Computed values

We ran r2SCAN-D4//ωB97X-D3(BJ) on the gas-phase dissociative ionization e⁻ + GaMe(iBu) → Ga(iBu) + CH3⁺ + 2 e⁻ (remark: not checked against measurements) and found that its thermochemical threshold energy at 0 K is 11.67 eV.